Calculated properties

* Zn at the Ir Σ11 (113) symmetric tilt GB with [11̄0] tilt axis (fcc), area per solute atom of 0.86 nm²: r2SCAN (remark: this method missed its lab check) E_seg,min (from a bulk Ir substitutional site, negative if bound) -0.25 eV